Computed values

When PbHf2SnSe2S4 [P21/c] is calculated with HSE06, the calculated energy gap is 1.51 eV.

We ran HSE06 on Zn5OF4 [I41/amd, #141] and found that its calculated energy gap is 1.56 eV.

When TlAsF6 [R-3m, #166] is calculated with r²SCAN, the shear modulus is 7 GPa and the elastic modulus is 19 GPa.

We ran r2SCAN+rVV10 on Cs2In2Sb3 [C2/m, #12] and found that its enthalpy of formation is -0.38 eV per atom.

We ran r2SCANh on Ga16As15I [P3m1, #156] and found that its cell volume per atom is 23.3 Å³ per atom.

We ran r2SCAN+rVV10 on the (010) surface of Zn4S3Cl2 [Cmc21] and found that its IP is 8.03 eV.

When tetragonal YC2 [I4/mmm, #139] is calculated with r²SCAN, the shear modulus is 47 GPa and the elastic modulus is 124 GPa.

When HfRuTe [F-43m, #216] is calculated with r2SCAN+rVV10, the B0 is 162 GPa.

We ran r²SCAN on La2PtSi2 [C2/m, #12] and found that its net magnetization is 0.00 Bohr magnetons per atom.

When the (10-11) surface of TiNbMoN3 [R3c] is calculated with r²SCAN, the γ_surf is 2.59 J/m².

When PdO2 [Pnnm] is calculated with r2SCAN+rVV10, the Wulff-averaged surface energy is 1.31 J/m², the surface area fraction of the dominant form on the equilibrium crystal shape is 59 %, the flatness of the minimum-surface-energy crystal shape is 2.46, the elongation of the Wulff polyhedron is 1.15, the Wulff shape sphericity Ψ is 0.79 and the E_form (5 nm NP) is -0.346 eV per atom.

We ran r²SCAN on Nb7Pd4Pt12Au4 [C2/m, #12] and found that its shear modulus is 94 GPa and its elastic modulus is 250 GPa.

When Hf15Ti7IrNbO48 [Cmm2, #35] is calculated with r2SCANh, the cell volume per atom is 11.8 Å³ per atom.

When a (110)-oriented surface of Rh2InAl [Fm-3m, #225] is calculated with r²SCAN (remark: on (110), next to Rh), the r2SCAN H2* dissociation barrier is 0.00 eV, the ETS for H2 dissociation in r2SCAN is -0.59 eV and the E_ads(dissociated H2, adjacent fragments, r2SCAN) is -0.76 eV.

When HgBe2Se3 [Cc] is calculated with DD-r2SCANH with spin-orbit coupling, the DD-r²SCANH direct–fundamental gap difference Eg,dir − Eg is 0.00 eV.

When InHf3S6 [C2/m, #12] is calculated with r2SCAN+rVV10, the cell volume per atom is 24.9 Å³ per atom.

When a (011)-oriented surface of Sr2Ca2GeTe2 [Fdd2, #43] is calculated with r2SCAN+rVV10, the γ_surf is 0.71 J/m².

When a (210)-oriented surface of Cu6Ga6Te5Se7 [P1, #1] is calculated with r2SCAN+rVV10, the γ_surf is 0.52 J/m².

We ran r2SCAN+rVV10 on SiO2 [P3121, #152] and found that its net magnetization is 0.00 Bohr magnetons per atom.

When Zn3B7As2N7 [P3, #143] is calculated with HSE06, the calculated lowest direct bandgap is 3.65 eV and the calculated band gap with SOC is 3.51 eV.

We ran r2SCAN+rVV10 on Cs2NaAs [P63/mmc, #194] and found that its calculated energy gap is 0.69 eV.

When a (213)-oriented surface of MgBeSn2P4 [I-4, #82] is calculated with r²SCAN (remark: may be polar), the γ_surf is 0.94 J/m².

We ran r²SCAN on Na8Ba3SrMg4(PO4)8 [P-1] and found that its crystallographic density Dx is 3.82 g/cc, its energy relative to the most stable decomposition products is 2 meV atom⁻¹ and its atomization energy per atom is 5.33 eV per atom.

When a (111)-oriented surface of YHfAu6 [P4mm, #99] is calculated with r²SCAN, the γ_surf is 1.10 J/m².